- K3NaSn3Se8 (P4/nbm): HSE06 hybrid DFT ion-clamped dielectric constant 5.04, index of refraction 2.24, birefringence magnitude 0.186, below-gap reflectance 0.147, α$_{el}$ 61.6 Å³ per formula unit
- Sr6CdZr(BO3)6 (R-3): HSE06 hybrid DFT ion-clamped dielectric constant 3.03, index of refraction 1.74, birefringence magnitude 0.037, below-gap reflectance 0.073, α$_{el}$ 38.9 Å³ per formula unit
- trigonal SrBiNbO$_{6}$ (P$\bar{3}$1c, trigonal): HSE06 hybrid DFT ion-clamped dielectric constant 4.12, index of refraction 2.03, birefringence magnitude 0.435, below-gap reflectance 0.115, α$_{el}$ 16.7 Å³ per formula unit
- tetragonal YAgCr$_{2}$O$_{8}$ (I$\bar{4}$, tetragonal): HSE06 hybrid DFT ion-clamped dielectric constant 4.90, index of refraction 2.21, birefringence magnitude 0.067, below-gap reflectance 0.143, α$_{el}$ 19.4 Å³ per formula unit
- cubic AlN (F$\bar{4}$3m, cubic): r2SCAN meta-GGA ion-clamped dielectric constant 4.26, ionic contribution to the dielectric constant 3.76, index of refraction 2.06, birefringence magnitude 0.000, below-gap reflectance 0.120, α$_{el}$ 2.59 Å³ per formula unit; vs experimental value: electronic permittivity 4.2 (zinc blende); AlN (phase not stated): refractive index 2.2 (visible light)
- cubic SrCl$_{2}$: HSE06 hybrid DFT ion-clamped dielectric constant 2.75, index of refraction 1.66, birefringence magnitude 0.000, below-gap reflectance 0.062, α$_{el}$ 7.40 Å³ per formula unit; vs experimental value: electronic permittivity 2.7 (fluorite, 80 K), refractive index 1.65 (at 589 nm)
- monoclinic DyTiO$_{3}$Cl (C2/m, monoclinic): r2SCAN meta-GGA ion-clamped dielectric constant 4.29, ionic contribution to the dielectric constant 15.4, index of refraction 2.07, birefringence magnitude 0.117, below-gap reflectance 0.122, α$_{el}$ 11.1 Å³ per formula unit
- triclinic ZnIn$_{3}$AsTe$_{4}$ (P1, triclinic): HSE06 hybrid DFT ion-clamped dielectric constant 8.85, index of refraction 2.98, birefringence magnitude 0.027, below-gap reflectance 0.247, α$_{el}$ 50.1 Å³ per formula unit
- monoclinic AgCr$_{3}$O$_{8}$ (C2/m, monoclinic): r²SCAN+U and HSE06 ion-clamped dielectric constant 4.78, ionic contribution to the dielectric constant 3.68, index of refraction 2.19, birefringence magnitude 0.220, below-gap reflectance 0.139, α$_{el}$ 21.3 Å³ per formula unit
- monoclinic Ca$_{3}$Ta$_{2}$O$_{8}$ (C2/c, monoclinic): HSE06 hybrid DFT ion-clamped dielectric constant 3.38, index of refraction 1.84, birefringence magnitude 0.009, below-gap reflectance 0.087, α$_{el}$ 19.3 Å³ per formula unit
- Tl3ThF7 (Cmcm, orthorhombic): HSE06 hybrid DFT ion-clamped dielectric constant 3.28, index of refraction 1.81, birefringence magnitude 0.050, below-gap reflectance 0.083, α$_{el}$ 20.2 Å³ per formula unit
- ZnSb2O3Cl2 (Pnma): r²SCAN and r²SCAN+rVV10 ion-clamped dielectric constant 3.98, index of refraction 2.00, birefringence magnitude 0.055, below-gap reflectance 0.110, α$_{el}$ 18.0 Å³ per formula unit, highest polar longitudinal optical phonon frequency 810 1/cm
- Ba3ZnSb2O9 (P63/mmc): HSE06 hybrid DFT ion-clamped dielectric constant 3.78, index of refraction 1.94, birefringence magnitude 0.032, below-gap reflectance 0.103, α$_{el}$ 24.8 Å³ per formula unit
- monoclinic TlCr$_{3}$S$_{5}$ (C2/m, monoclinic): r²SCAN and HSE06 ion-clamped dielectric constant 8.71, ionic contribution to the dielectric constant 11.1, index of refraction 2.95, birefringence magnitude 0.218, below-gap reflectance 0.244, α$_{el}$ 29.7 Å³ per formula unit
- orthorhombic LaNiB$_{3}$O$_{7}$ (Cmme, orthorhombic): HSE06 hybrid DFT ion-clamped dielectric constant 3.53, index of refraction 1.88, birefringence magnitude 0.021, below-gap reflectance 0.093, α$_{el}$ 12.0 Å³ per formula unit
- monoclinic IrP$_{2}$ (P2$_{1}$/c, monoclinic): HSE06 hybrid DFT ion-clamped dielectric constant 13.9, index of refraction 3.73, birefringence magnitude 0.150, below-gap reflectance 0.333, α$_{el}$ 8.87 Å³ per formula unit
- monoclinic Rb$_{2}$FeI$_{4}$ (P2$_{1}$, monoclinic): r²SCAN+U+rVV10 and HSE06 ion-clamped dielectric constant 3.24, ionic contribution to the dielectric constant 4.31, index of refraction 1.80, birefringence magnitude 0.015, below-gap reflectance 0.082, α$_{el}$ 30.7 Å³ per formula unit
- K3TaS4 (Pnma): r²SCAN and r²SCAN+rVV10 ion-clamped dielectric constant 3.55, ionic contribution to the dielectric constant 4.25, index of refraction 1.88, birefringence magnitude 0.031, below-gap reflectance 0.094, α$_{el}$ 25.2 Å³ per formula unit
- tetragonal HfZr$_{2}$Pt$_{4}$Sb$_{4}$ (I$\bar{4}$2m, tetragonal): HSE06 hybrid DFT ion-clamped dielectric constant 14.8, index of refraction 3.84, birefringence magnitude 0.060, below-gap reflectance 0.345, α$_{el}$ 49.8 Å³ per formula unit
- BaVN2 (Cmce): r2SCAN meta-GGA ion-clamped dielectric constant 13.6, ionic contribution to the dielectric constant 10.9, index of refraction 3.69, birefringence magnitude 1.193, below-gap reflectance 0.329, α$_{el}$ 12.7 Å³ per formula unit
- BaLa2BeO5 (P21/c): HSE06 hybrid DFT ion-clamped dielectric constant 4.13, index of refraction 2.03, birefringence magnitude 0.033, below-gap reflectance 0.116, α$_{el}$ 15.5 Å³ per formula unit
- Cu2GaAlO4 (P-3m1): HSE06 hybrid DFT ion-clamped dielectric constant 4.67, index of refraction 2.16, birefringence magnitude 0.249, below-gap reflectance 0.135, α$_{el}$ 10.9 Å³ per formula unit
- monoclinic CuV$_{2}$O$_{6}$ (C2/c, monoclinic): r²SCAN and HSE06 ion-clamped dielectric constant 4.21, ionic contribution to the dielectric constant 4.91, index of refraction 2.05, birefringence magnitude 0.102, below-gap reflectance 0.119, α$_{el}$ 14.5 Å³ per formula unit
- tetragonal SrHfO$_{3}$ (P4/mbm, tetragonal): HSE06 hybrid DFT ion-clamped dielectric constant 3.88, index of refraction 1.97, birefringence magnitude 0.015, below-gap reflectance 0.107, α$_{el}$ 8.02 Å³ per formula unit
- monoclinic Ca$_{2}$MnZrO$_{6}$ (P2$_{1}$/c, monoclinic): r²SCAN+U and HSE06 ion-clamped dielectric constant 4.97, ionic contribution to the dielectric constant 19.7, index of refraction 2.23, birefringence magnitude 0.019, below-gap reflectance 0.145, α$_{el}$ 15.8 Å³ per formula unit
- trirutile Ta$_{2}$VO$_{6}$: r²SCAN+U and HSE06 ion-clamped dielectric constant 5.55, ionic contribution to the dielectric constant 22.1, index of refraction 2.36, birefringence magnitude 0.227, below-gap reflectance 0.163, α$_{el}$ 15.0 Å³ per formula unit
- pyrochlore Lu$_{2}$Ti$_{2}$O$_{7}$: HSE06 hybrid DFT ion-clamped dielectric constant 4.91, index of refraction 2.22, birefringence magnitude 0.000, below-gap reflectance 0.143, α$_{el}$ 16.9 Å³ per formula unit
- In2Se5 (Cc): HSE06 hybrid DFT ion-clamped dielectric constant 7.24, index of refraction 2.69, birefringence magnitude 0.120, below-gap reflectance 0.210, α$_{el}$ 31.3 Å³ per formula unit
- trigonal BaGeTeO$_{6}$ (P312, trigonal): HSE06 hybrid DFT ion-clamped dielectric constant 3.14, index of refraction 1.77, birefringence magnitude 0.111, below-gap reflectance 0.077, α$_{el}$ 13.1 Å³ per formula unit
- triclinic KMn(SeO$_{4}$)$_{2}$ (P$\bar{1}$, triclinic): HSE06 hybrid DFT ion-clamped dielectric constant 2.93, index of refraction 1.71, birefringence magnitude 0.144, below-gap reflectance 0.069, α$_{el}$ 16.6 Å³ per formula unit
- tetragonal AlVSbO$_{6}$ (P4$_{2}$nm, tetragonal): HSE06 hybrid DFT ion-clamped dielectric constant 4.69, index of refraction 2.17, birefringence magnitude 0.127, below-gap reflectance 0.136, α$_{el}$ 11.9 Å³ per formula unit
- triclinic SrMoO$_{3}$ (P$\bar{1}$, triclinic): r²SCAN+U and HSE06 ion-clamped dielectric constant 8.55, ionic contribution to the dielectric constant 16.2, index of refraction 2.92, birefringence magnitude 0.976, below-gap reflectance 0.241, α$_{el}$ 11.0 Å³ per formula unit